First-principles data

Q: What does HSE06 (partly with r2SCAN force constants) + T-matrix and Boltzmann transport give for a hydrogen atom occupying a carbon lattice site in β-CSi (charge +3, no free-carrier scattering, 1e20 defects/cm³) (remark: the same calculation in r2SCAN missed its lab check on dopants that give free carriers; the defect's scattering is probably a little low; from a small supercell, whose images affect the defect strongly; rough, as an atom is too loosely held to be harmonic)?
A: The mean phonon-defect scattering rate from the force-constant change alone (2 THz) is 2.4 ns⁻¹, the mean phonon-defect scattering rate from the force-constant change alone (3 THz) is 140 ns⁻¹, the mean phonon-defect scattering rate from the force-constant change alone (4 THz) is 79 ns⁻¹, the mean phonon-defect scattering rate from the force-constant change alone (6 THz) is 24 ns⁻¹, the mean phonon-defect scattering rate from the force-constant change alone (8 THz) is 140 ns⁻¹ and the mean phonon-defect scattering rate from the force-constant change alone (12 THz) is 94 ns⁻¹.